crystal  space group  case  method  remark  result
cubic ordered TaW0.5Mo0.5  F-43m  neutral molybdenum vacancy, 32-atom cell, from the pure elements  PBEsol  -  energy of formation 4.55 eV
triclinic Li12Cu3Se2Br13  P1  close pair  r2SCAN  -  minimum distance between the two selenium atoms 2.514 Å
tetragonal Ca6LaTe8  I4/mmm  neutral tellurium vacancy (6-fold site), 30-atom cell, from the pure elements  r²SCAN+SOC  doubtful: it includes the strain energy of another functional's geometry  energy of formation 2.00 eV
Ca3SiO  Imma  S substituting for O, 1 in 6  vdW-DF  doubtful: it includes the strain energy of another functional's geometry  ΔE_sub 3.32 eV
monoclinic NbPtS4  P2/m  -  rVV10  -  DOS near E_F (about ±0.4 eV) 0.523 states/eV per atom
cubic ZrIr2Zn  Fm-3m  neutral zinc-on-iridium antisite defect, 32-atom cell  PBEsol  -  DOS near E_F (about ±0.4 eV) 0.259 states/eV per atom
triclinic Y3Te2S2  P-1  neutral yttrium vacancy (next to 4 S and 2 Te), 35-atom cell, from the pure elements  LDA  doubtful: it includes the strain energy of another functional's geometry  energy of formation 3.08 eV
delafossite PdCoO2  R-3m  boron-on-cobalt substitution, 1 in 7  rMS-RPBEl  -  DOS near E_F (about ±0.4 eV) 0.189 states/eV per atom
tetragonal LaCu2BiO2Se2  P4mm  chlorine-on-selenium substitution (site 2 of 2), 1 in 8  r2SCAN  -  average distance from the dopant site to its 4 nearest neighbors 3.188 Å; per-atom volume change ΔV/V_0 3.940 %
cubic Ti4Rh4As3P  P-43m  -  PBEsol  doubtful  ε(0) 25.9
monoclinic PdGeSe3  C2/m  aluminum-on-germanium substitution, 1 in 6  r²SCAN+rVV10  -  ΔE_sub -0.84 eV
tetragonal Ti2Sn  I4/mmm  neutral interstitial oxygen, 27-atom cell  PBEsol  -  DOS near E_F (about ±0.4 eV) 0.906 states/eV per atom
FrCuAs  C2/m  (010) surface, 6.2 Å film  HSE06  -  calculated band gap E_g 0.40 eV
hexagonal Ti2Al  P-62m  neutral titanium-on-aluminum antisite defect, 36-atom cell  r2SCAN  -  DOS near E_F (about ±0.4 eV) 0.729 states/eV per atom
tetragonal K2MgSnS4  I-42m  -  PBEsol  -  ε(0) 8.4
tetragonal GaGe2Sb  I-42d  (110) face, 8.4 Å film  LDA  -  E_vac − E_F 4.49 eV